| compound | system | functional | remark | result |
|---|---|---|---|---|
| non-crystalline HfO₂ with 6.7 surface OH groups per square nanometer | reaction O-H* + Hf(NMe2)4 → O-Hf(NMe2)3* + HNMe2 (Hf(NMe2)4 = tetrakis(dimethylamido)hafnium) at a full inhibitor layer of pinacolborane (bound by HBpin + H* → BC6H12O2* + H2; 3.3 per nm²), less one molecule per cell,, 1.19 nm² cell | ωB97M-V//r2SCAN+rVV10 | not checked against measurements; a surface atom is drawn up, over an unknown barrier; an unconfirmed saddle; one patch of a glass that a learned potential made | ETS relative to the separated reactants 1.65 eV; activation energy from the adsorbed state 2.73 eV; inhibitor-induced shift in transition-state energy (inhibited minus uninhibited surface, each at its best site) 3.78 eV |
| GaN(0001) with every outermost Ga atom capped, 75% by OH and 25% by H₂O | reaction O-H* + MoCl5 → O-MoCl4* + HCl, 1.05 nm² cell | HSE06-D3(BJ)//r2SCAN+rVV10 | r2SCAN+rVV10 missed its lab check on barriers; a higher saddle may lie on the way; other bonds change too; the polar slab has an unscreened field; the slab has a lower form | ETS relative to the separated reactants -0.98 eV |
| bare C54-TiSi₂(001) slab | reaction Hf(MeCp)2Me(OMe) → C14H19HfO* + H* (by C-H scission; Hf(MeCp)2Me(OMe) = methoxo(methyl)bis(methylcyclopentadienyl)hafnium), 1.57 nm² cell | rev-vdW-DF2//r2SCAN+rVV10 | r2SCAN+rVV10 missed its lab check on barriers; the saddle may be that of another motion; the slab has a lower form | ETS relative to the separated reactants -1.48 eV; largest barrier from any local minimum along the path 0.70 eV |
| bare TiN(100) | reaction [C6H6N]* + W(CO)6 → [C6H6N]W(CO)5* + CO at a full inhibitor layer of aniline (bound by aniline → C6H6N* + ½ H2; 4.5 per nm²), 1.78 nm² cell | r2SCAN+rVV10 | not checked against measurements; from a constrained structure, not a true saddle | ETS relative to the separated reactants 5.08 eV |
| clean (110) facet of W | reaction WF6 → WF5* + F* at a full inhibitor layer of acetic acid (bound by AcOH → C2H3O2* + ½ H2; 7.4 per nm²), 1.48 nm² cell | rev-vdW-DF2//r2SCAN+rVV10 | not checked against measurements; from a constrained structure, not a true saddle; the inhibitors move aside, over an unknown barrier; the top may be a constrained point on the way into the layer | ETS relative to the separated reactants 2.33 eV; inhibitor-induced shift in transition-state energy (inhibited minus uninhibited surface, each at its best site) 3.91 eV |
| NH₂/H-terminated Si(100)-(2×1) (one of each per dimer, all NH₂ on the same side of the dimer row) | reaction N-H* + MoCl5 → N-MoCl4* + HCl, 1.18 nm² cell | r2SCAN+rVV10 | this method missed its lab check on barriers; a higher saddle may lie on the way; the saddle covers only part of the step; the saddle may be that of another motion | ETS relative to the separated reactants -1.23 eV |
| amorphous MoO3 with 4.1 OH per nm² (a model of molybdenum's native oxide) | reaction O-H* + HfCl4 → O-HfCl3* + HCl at a full inhibitor layer of ethanol (bound by EtOH + OH* → C2H5O* + H2O; 3.4 per nm²), less one molecule per cell,, 1.46 nm² cell | HSE06-D3(BJ)//r2SCAN+rVV10 | not checked against measurements; from a constrained structure, not a true saddle; one patch of a glass that a learned potential made; the products lie above the transition state | ETS relative to the separated reactants -0.54 eV; inhibitor-induced shift in transition-state energy (inhibited minus uninhibited surface, each at its best site) -0.02 eV |
| bare Co(0001) | reaction HfCp2Cl2 → Hf(C5H5)2Cl* + Cl* (HfCp2Cl2 = dichlorobis(cyclopentadienyl)hafnium), 0.84 nm² cell | RPBE//r2SCAN+rVV10 | r2SCAN+rVV10 missed its lab check on barriers; a higher saddle may lie on the way; crowded by its periodic images | ETS relative to the separated reactants 1.41 eV |